[DFT-PBEsol] ScNiRh2B2 [Cccm]: formation energy from the elements = -0.63 eV/atom